Simulation summary

With PBE, we obtain for Ga_Si in LaRu3Si2 [P6/mmm, No. 191] (16.7% Ga) a density of states within about 0.4 eV of the Fermi level of 0.844 states/eV per atom. Calculations on Sc3AlInN5 [Imm2, No. 44] with PBEsol yield a volume of 11.0 Å³ per atom. Calculations on a neutral Si-on-C antisite (next to 3 Si and 1 V) in VSiC2 [P63mc] (32-atom cell) with PBE yield a density of states within about 0.4 eV of the Fermi level of 0.533 states/eV per atom. With PBE, we obtain for S_Se[0] (next to 2 Hf and 1 Zr) in HfZrS2Se2 [Pm, No. 6] (24-atom cell, from the pure elements) (remark: doubtful: it includes the strain energy of another functional's geometry) a defect formation energy of -0.40 eV.